First-principles data

Task: estimate the mBEEF result for magnesium incorporated on the gold sublattice (Mg(Au)) in silver gold selenide (Ag3AuSe2) [No. 214] (1 in every 4 substituted) (remark: doubtful: it includes the strain energy of another functional's geometry).
Answer: substitution energy -0.6 eV